{"formula": "InYO2", "sg": "P6_3/mmc, hexagonal", "xc": "r2SCAN meta-GGA", "remark": "without LO-TO splitting", "highest optical phonon frequency at Γ [cm^-1]": 568}